Simulation summary

DFT-r2SCAN run on CaIn₂P₂ (R-3m) finished: calculated VBM–CBM gap = 0.80 eV